[DFT-r2SCAN] amorphous InGaZnO4 cooled from the melt at 3 K/ps, O vacancy holding two H (charge +2) (remark: not checked against measurements; a learned potential made the glass; without the cell's charged background, about 0.2 eV higher per unit of positive charge; with the core hole its sign may differ; some sites include a lasting rearrangement of the glass): initial-state O 1s binding-energy shift (averaged over the O other than a hydroxyl's within 4 Å of the defect, relative to the same atoms without it, mean over 7 sites) = 0.15 eV, initial-state O 1s binding-energy shift (averaged over the O other than a hydroxyl's within 4 Å of the defect, relative to the same atoms without it, lowest of 7 sites) = 0.02 eV, initial-state O 1s binding-energy shift (averaged over the O other than a hydroxyl's within 4 Å of the defect, relative to the same atoms without it, highest of 7 sites) = 0.24 eV